DFT results

Crystal  Symmetry  Theory  Enthalpy of formation [eV per atom]
ordered Hf0.5Zr0.5Cl3  P312, trigonal  PBE+D3(BJ)  -1.79